First-principles data

compound & case & functional & remark & IR intensity per cell with the field normal to the surface [km/mol] \\
\hline
amorphous InGaZnO$_{4}$ with a surface OH density of 6.9 nm⁻² & band of the Ti-O stretch of OH bonded to Ga and Ti (mixed with the Ga-O stretch of O bonded to Ga and Ti; one mode per cell) at the reacting site after the step O-H* + TiCl4 → O-TiCl3* + HCl, simulation cell of 1.2 nm² & r²SCAN+rVV10 & not checked against measurements; one small patch, and a learned potential made the glass; the product may have lower forms & 42 \\
surface-hydroxylated α-Al$_{2}$O$_{3}$(0001) with bridge-bonded OH at an areal density of 15.3 nm⁻² & band of the O-H stretch of hydrogen-bonded OH bonded to two Al (one mode per cell) at the reacting site after the step O-H* + HfCl4 → O-HfCl3* + HCl, simulation cell of 1.4 nm² & rev-vdW-DF2 & not checked against measurements; the product may have lower forms & 62 \\
Q³ α-cristobalite SiO$_{2}$(101) surface (4.9 SiOH nm⁻²) & band of the wag of SiH2 bonded to N and O (mixed with the C-C stretch of CH3 bonded to C; one mode per cell) at the reacting site after the step O-SiMe3* + SiH2(NEt2)2 → O-SiH2(NEt2)* + SiMe3(NEt2) (earlier: SiMe3(NMe2) binds at O-H and loses NMe2 as HNMe2), simulation cell of 1.6 nm² & DFT-PBEsol & not checked against measurements; the product may have lower forms & 3.8 \\
bare Ir(111) & band of the antisymmetric deformation of CH3 bonded to N (the higher in wavenumber of 2 such; 2 modes per cell) at the reacting site after the step SiMe3* → SiMe2* + Me* (earlier: SiMe3(NMe2) dissociates at its bond to NMe2), 1.0 nm² cell & r²SCAN+rVV10 & not checked against measurements; the product may have lower forms & 3.8 \\